Simulation summary

crystal  functional  remark  migration barrier of the pair of substitutional Ti and a vacancy on Ru sites (along [1-100]) [eV]  migration barrier of the pair of substitutional Ti and a vacancy on Ru sites (along [11-2-2]) [eV]  migration barrier of the Ti interstitial or interstitialcy (along [1-100]) [eV]
Ti diffusion along the (11-23)[1-100] symmetric tilt grain boundary in hcp Ru  DFT (PBEsol)  the same calculation in r2SCAN missed its lab check  1.44  1.76  0.88